First-principles data

When one Pt adatom at the A step of Ni(111), the step with a square microfacet is calculated with RPBE (remark: the same calculation in r2SCAN+rVV10 missed its lab check on metal adatoms), the adsorption energy at the step's foot, from the free atom (negative if bound) is -5.027 eV.